the reaction Ru(CH2CHCHCH2)(CO)3(g) + 1/3 (CH3)3CNH2(g) → Ru(s) + CH2CHCHCH2(g) + 5/6 CH3CCH(g) + 3/2 CO2(g) + 1/3 HCN(g); ωB97M-V with measured sublimation enthalpies (remark: this method missed its lab check); ΔH(298 K) of reaction 1.18 eV
reaction MoCp(CO)2(NO)(g) + 3 HCOOH(g) → Mo(s) + HCN(g) + 9 CO(g) + 5 H2(g); CCSD(T) with measured sublimation enthalpies; ΔH(298 K) of reaction 4.80 eV